Simulation summary

When Li7Ni4Si4 in P-43m (no spin) is calculated with DFT (r2SCAN), the cell volume per atom is 11.8 Å³ per atom.
We ran PBEsol, Reuss's bound at 300 K on V3Ni12Rh8B6 in Fm-3m and found that its PBEsol Reuss bulk modulus K_R at 300 K is 258 GPa.
When Rb8Pd3Sb8 in C2/m is calculated with r²SCAN+rVV10, the ρ is 4.76 g/cm^3, the formation energy ΔE_cp relative to the most competing phases is 41 meV/atom, the atomization energy per atom is 2.76 eV per atom and the DOS(E_F) is 0.10 per eV per atom.
We ran HSE06 under pressure (with r²SCAN+rVV10's cells and pressures) on Rb2AgRhCl6 in Fm-3m and found that its volume deformation potential a_V of the smallest direct HSE06 gap is -0.24 eV.
When Lu7P3S6 in P-31m is calculated with DFT (r2SCAN), the ρ is 6.84 g/cm^3, the formation energy ΔE_cp relative to the most competing phases is 13 meV/atom and the atomization energy per atom is 5.75 eV per atom.
We ran an optimally tuned hybrid (PBE-based) on BaHPO₄·H₂O in P2₁, no. 4 and found that its tuned fraction of short-range exact exchange is 35.3 % and its Wannier spread Ω of the orbital used for tuning is 1.15 Å².
We ran DFT-PBE on H₈MgV₇ in Fm3̄m, no. 225 and found that its ρ is 5.11 g/cm^3, its formation energy ΔE_cp relative to the most competing phases is 70 meV/atom, its atomization energy per atom is 3.69 eV per atom and its DOS(E_F) is 0.56 per eV per atom.
We ran r²SCANh on anti-La2O3-type trimagnesium dinitride and found that its ΔE_f is -0.79 eV per atom. In experiments on Mg3N2 (cubic, Ia-3), the formation enthalpy is -461 kJ/mol, or -0.956 eV/atom.